Computed values

Q: What does r2SCAN give for VCoAs in P6̄2m, hexagonal?
A: The DOS at the Fermi level is 0.55 per eV per atom.

Task: estimate the r2SCAN result for PtSbAs in P2₁/c, monoclinic.
Answer: DOS at the Fermi level 0.14 per eV per atom

Q: What does r2SCAN+rVV10 give for Y₆SbAs₂Se₃ in C2/m, monoclinic?
A: The DOS at the Fermi level is 0.34 per eV per atom.

Task: estimate the r2SCAN result for FeNi₁₅Zn₄ in P4/mmm, tetragonal.
Answer: DOS at the Fermi level 0.62 per eV per atom

Q: What does r2SCAN give for Zr2NbSn in P4/mmm?
A: The DOS at the Fermi level is 0.73 per eV per atom.

Q: What does r2SCAN+rVV10 give for Sn₂TeSe in R3m, rhombohedral?
A: The DOS at the Fermi level is 0.051 per eV per atom.

Task: estimate the r2SCAN result for Ti₃ZnC in Cmcm, orthorhombic.
Answer: DOS at the Fermi level 0.59 per eV per atom

Q: What does r2SCAN give for La₆Ag₃Au in P2₁/m, monoclinic?
A: The DOS at the Fermi level is 0.88 per eV per atom.